Simulation summary

compound & symmetry & system & method & remark & result \\
\hline
intermetallic CuRh$_2$Pt & I4/mmm & on the lattice of IrRh2Pt & DFT-r2SCAN & - & resistivity times mean free path, ρλ (in the basal plane) 8.265 10⁻¹⁶ Ω m²; resistivity times mean free path, ρλ (along c) 15.49 10⁻¹⁶ Ω m² \\
ZnInAsSe & R3m & - & TASK & - & calculated smallest direct gap 1.350 eV \\
1T-PtSe$_2$ & - & +2.25% shear strain between [11-20] and [0001] & r2SCAN+D3(BJ) & - & mean distance to the nearest neighbour 2.510 Å; shortest distance from Pt to its first shell of neighbours 2.510 Å; longest distance from Pt to its first shell of neighbours 2.516 Å \\
intermetallic LiZrRhPb & F-43m & - & DFT-PBEsol & - & volume 17.0 Å³ per atom \\
NbSi$_3$C$_4$ & R3m & - & DFT-HSE06 & - & density of states within about 0.2 eV of the Fermi level 0.295 states/eV per atom \\
sodium bismuth tantalum oxide NaBi$_2$TaO$_6$ & R3 & +1.5% biaxial strain in the (10-10) plane & SevenNet-l3i5 (machine-learned potential) & - & energy relative to the unstrained cell 1.605 meV/atom; mean in-plane stress, positive in tension 1.125 GPa \\
Sr$_2$Ca$_2$Mg$_2$AsP$_3$ & Cm & - & HISS & - & calculated band gap 2.07 eV \\
lanthanum lithium fluoride LaLi$_5$F$_8$ & I-4m2 & - & PET-MAD-S 1.6 (machine-learned potential) & - & formation energy -3.45 eV per atom \\
Rb3LaI6 & C2/m & - & DFT-HSE06 & - & calculated band gap 4.54 eV \\
intermetallic TiWCr$_2$ & Fm-3m & - & DFT-PBEsol & without LO-TO splitting & highest zone-center phonon 314 cm⁻¹ \\
cesium rubidium copper oxide CsRb$_3$Cu$_2$O$_4$ & Amm2 & - & DFT-HSE06 & - & volume 24.2 Å³ per atom \\
In$_2$Al$_4$N$_3$As$_3$ & P3m1 & on the lattice of Ga2Al4N3As3 & DFT-PBEsol & - & lowest optical phonon at the zone centre (negative if imaginary) -38.62 cm⁻¹ \\
MoCl6 & P-31m & - & DFT (LDA) & - & lowest optical phonon at the zone centre (negative if imaginary) 75.00 cm⁻¹ \\
AuPSeS & P1 & - & MACE-MPA-0+D3(BJ) (machine-learned potential) & - & formation energy -0.10 eV per atom \\
SrPb4Se5 & Immm & - & DFT-PBEsol & doubtful & static dielectric constant 78.9 \\
mercury oxide HgO & I4/m & on the lattice of CdO & GLLB-SC & - & calculated smallest direct gap 2.417 eV \\